Computed values

Cs2CdPbBr3Cl3 (R3m), superlattice with 1/1 periodicity; r²SCAN+rVV10; hole mass (harmonic mean over directions) 0.577 m_e
In2SeS, sheet; r²SCAN+D4 (remark: doubtful: it includes the strain energy of another functional's geometry); formation energy -0.65 eV per atom
ordered ZnSe0.5S0.5 (P3m1), superlattice with 4/4 periodicity; PBEsol; theoretical band gap 1.32 eV
InGaSSe, sheet, two layers, parallel, S over a hollow; HSE06@PBE (remark: doubtful); ionization energy 5.68 eV
Zn2PBr, nanosheet, bilayer, 0° twist, Br atop Zn; HSE06; theoretical smallest direct gap 0.949 eV
WSSe, nanosheet, bilayer, 180° twist, Se on top of W; LDA+SOC (remark: doubtful); ionization energy 5.81 eV
ordered GaTe0.5Se0.5, nanosheet, double layer, 180° relative rotation, Se facing a hollow of the other layer; LDA (remark: doubtful); electron affinity 4.27 eV
InS, nanosheet; HSE06; theoretical band gap 2.79 eV
TaSiC2 (P63mc); PBEsol; volume 12.2 Å³ per atom
MoSe2, nanosheet; PBE (remark: doubtful: it includes the strain energy of another functional's geometry); formation energy -0.64 eV per atom
NaAgSe (P4/nmm), superlattice with 1/1 periodicity; r2SCAN; electron effective mass 0.14 electron masses
HfZrNb2Se8 (P2/m); LDA (remark: doubtful: it includes the strain energy of another functional's geometry); formation energy -1.10 eV per atom
Co4NiPtCu2 (P2/m), 1 + 1 superlattice; EAM (force field); shear modulus (Hill average) 59.32 GPa; Young's modulus (Hill average) 159.5 GPa; Poisson's ratio (Hill average) 0.344; longitudinal speed of sound in a polycrystal 4.745 km/s; transverse speed of sound in a polycrystal 2.313 km/s; elastic Debye temperature 342.3 K
rocksalt NaCl; PBEsol; lattice constant a 5.602 Å; density 2.208 g/cm³; mean distance to the nearest neighbour 2.801 Å; mean distance from Na to its 6 nearest neighbours 2.801 Å; vs lab value: a = 5.643 Å, density = 2.165 g/cm³ (printed as relative density)
CdCl2, nanosheet, bilayer, 0° twist, Cl atop Cd; r²SCAN+rVV10; ionization energy 8.37 eV
GaAlSiO (P3m1); MACE-MPA-0 (machine-learned potential); highest zone-centre vibration of the computed cell 638.3 cm⁻¹